Simulation summary

At the HSE06 with r2SCAN's spin-orbit shift level, a bilayer with GaGeTe on top of SbI₃ shows a calculated band gap E_g of SbI₃ of 2.42 eV and a calculated band gap E_g of GaGeTe of 1.58 eV.
According to HSE06 with r2SCAN's spin-orbit shift, MoSeTe on WSe2 has a calculated band gap E_g of WSe₂ of 1.72 eV and a calculated band gap E_g of MoSeTe of 1.59 eV.
According to HSE06 with r2SCAN's spin-orbit shift, a bilayer with SiH on top of Sb₂Te₂Se has a calculated band gap E_g of Sb₂Te₂Se of 0.762 eV and a calculated band gap E_g of SiH of 2.91 eV.
According to HSE06 with r2SCAN's spin-orbit shift, a bilayer with WS₂ on top of Mo₀.₇₅W₀.₂₅Se₂ has a calculated band gap E_g of Mo₀.₇₅W₀.₂₅Se₂ of 1.78 eV and a calculated band gap E_g of WS₂ of 2.04 eV.
According to HSE06 with r2SCAN's spin-orbit shift, a bilayer with HfSe₂ on top of MoSeTe (remark: unreliable, as it has next to no gap) has a calculated band gap E_g of MoSeTe of 1.59 eV and a calculated band gap E_g of HfSe₂ of 1.13 eV.
According to HSE06 with r2SCAN's spin-orbit shift, HfSeS on Mo0.5W0.5Te2 has a calculated band gap E_g of Mo₀.₅W₀.₅Te₂ of 1.29 eV and a calculated band gap E_g of HfSeS of 1.41 eV.
At the HSE06 with r2SCAN's spin-orbit shift level, a bilayer with PtSeS on top of MoSe₂ shows a calculated band gap E_g of MoSe₂ of 1.79 eV and a calculated band gap E_g of PtSeS of 2.11 eV.
At the HSE06 with r2SCAN's spin-orbit shift level, a bilayer with SiH on top of SnSe₂ (remark: unreliable, as it has next to no gap) shows a calculated band gap E_g of SnSe₂ of 1.45 eV and a calculated band gap E_g of SiH of 2.91 eV.